Computed values

| formula | case | functional | mean Born effective charge on Zr atoms [e] | mean Born effective charge on O atoms [e] |
|---|---|---|---|---|
| monoclinic (P21/c) ZrO2 | clamped to the polar phase's (001) plane at +2% biaxial strain, in its own lowest orientation | r²SCAN+rVV10 | 5.30 | -2.65 |